Computed values

formula & case & functional & remark & log10 of the uptake rate on oxidised Co over that on SiO2 (150 °C) & log10 of the uptake rate on oxidised Co over that on SiO2 (250 °C) \\
\hline
wurtzite CoO(0001) with 5.7 bridging OH per nm² (a model of cobalt's native oxide) versus amorphous SiO2 with 4.1 OH per nm² & initial uptake of HfCl4 after the inhibitor aniline (100 Pa; a full layer wherever it stays), precursor supplied at 10 Pa & transition-state theory on r2SCAN+rVV10 (no better than guessing on published processes) & this method missed its lab check on sticking probabilities; first steps on ideal surfaces, not a film's selectivity; one patch of a glass that a learned potential made; the slab has a lower form; this approach missed its lab check on selectivity; uptake on oxidised Co may be too high & 0.0 & 0.0 \\